DFT results

Crystal & Space group & System & Functional & Result \\
\hline
half-Heusler ThPtSn & - & - & r2SCAN+rVV10 & calculated density 11.67 g/cm3; decomposition energy ΔE$_{d}$ (compound minus competing phases) -90 meV atom⁻¹; cohesion energy 6.47 eV per atom \\
KSrSb & P6$_{3}$/mmc, #194 & - & r2SCAN+rVV10 & net magnetic moment μ 0.00 μB/atom \\
CoPd$_{2}$ & Immm, #71 & transition: Curie & r2SCAN linear response, mean field & T$_{C}$^MFA (linear response) 1034 K \\
BeTi$_{2}$N$_{3}$ & R3m, #160 & - & r2SCAN+rVV10 & theoretical VBM–CBM gap 0.00 eV \\
SrCaCu$_{4}$S$_{4}$ & P$\bar{3}$m1, #164 & - & r²SCAN & calculated density 4.76 g/cm3; decomposition energy ΔE$_{d}$ (compound minus competing phases) 31 meV atom⁻¹; cohesion energy 4.22 eV per atom \\
BeAl$_{2}$SeS$_{3}$ & Pmn2$_{1}$, #31 & - & r2SCANh & net magnetic moment μ 0.00 μB/atom \\
RaThBr$_{6}$ & R$\bar{3}$, #148 & - & r2SCAN+rVV10 & net magnetic moment μ 0.00 μB/atom \\
CsCuF$_{3}$ & I4/mcm, #140 & - & r²SCAN & net magnetic moment μ 0.00 μB/atom \\